DFT results

## ordered MgTe₀.₂₅Se₀.₅S₀.₂₅ (space group P4̄m2)
r²SCAN+rVV10 shifted to the HSE06 gap results
ordinary-ray index of refraction at a wavelength of 589 nm: 2.22
n (E ∥ c, λ = 589 nm): 2.24

## BaAl₂Te₄ (space group I422)
r²SCAN+rVV10 results
energy offset between the first and second valence bands: 0.00 eV